Q: What does GGA-PBEsol give for Na2PdC2 in #164 (remark: doubtful)?
A: The mean electronic relative permittivity is 7.910 and the long-wavelength refractive index (mean over directions) is 2.812.

Experimentally, GaN (P63mc) has an electronic permittivity of 5.5 and a refractive index of 2.33 (hexagonal, at 1240 nm, at 1 eV).
Q: What does PBE+D3(BJ) give for alpha-GaN?
A: The mean electronic relative permittivity is 5.980 and the long-wavelength refractive index (mean over directions) is 2.445.

As measured, unstrained CdS (hexagonal, P63mc) has an electronic permittivity of 5.3 (298 K). As measured, unstrained CdS (wurtzite, P63mc) has a refractive index of 2.529.
Task: estimate the GGA-PBE result for wurtzite CdS in #186 (-0.75% biaxial strain in the (0001) plane) (remark: doubtful).
Answer: mean electronic relative permittivity 6.182 and long-wavelength refractive index (mean over directions) 2.486

Q: What does r²SCAN give for Ca2NCl in #166 (-3% uniaxial strain along [0001])?
A: The mean electronic relative permittivity is 4.371.

Q: What does GGA-PBE give for HgMg3S3Se in #156 (remark: doubtful)?
A: The mean electronic relative permittivity is 5.300.

Q: What does GGA-PBEsol give for Ga2InP3 in #156 (remark: doubtful)?
A: The mean electronic relative permittivity is 11.20 and the long-wavelength refractive index (mean over directions) is 3.346.

Experiment gives C (diamond, Fd-3m) at ambient pressure an electronic permittivity of 5.7 (square of refractive index) and a refractive index of 2.42 (visible light). Experiment gives C (graphite, P63/mmc) at ambient pressure a size of the birefringence of 0.5 (single crystal).
Task: estimate the GGA-PBEsol result for C in Fd-3m (at 4 GPa).
Answer: mean electronic relative permittivity 5.783, long-wavelength refractive index (mean over directions) 2.405 and birefringence (extraordinary less ordinary index) 0.000

Q: What does GGA-PBEsol give for HfZrO4 in Cmmm (-3% biaxial strain in the (001) plane)?
A: The mean electronic relative permittivity is 4.994 and the long-wavelength refractive index (mean over directions) is 2.235.